Hf(OtBu)4 adsorbed on β-Si3N4(0001) with 6.0 NH2 and 6.0 NH per nm², undissociated, 0.67 molecules/nm² by r²SCAN+rVV10 (remark: not checked against measurements) → adsorbate binding energy Eb (more negative = stronger binding) -0.96 eV
amorphous indium-gallium oxide (2:1 In:Ga), O atom (bonded to 3 In and 1 Ga; 3.63 Å from the defect) at an O vacancy holding two H (charge 0; as two H on metals; the missing O was bonded to 4 In; nearest metals In at 2.1 Å, In at 2.2 Å, In at 2.6 Å, In at 2.6 Å and In at 3.5 Å) by r2SCAN (remark: not checked against measurements; a learned potential made the glass; with the core hole its sign may differ) → initial-state contribution to the O 1s binding energy shift from the average over O atoms in the defect-free film 0.11 eV, O 1s binding energy shift without final-state effects, relative to the same atom in the absence of the defect 0.03 eV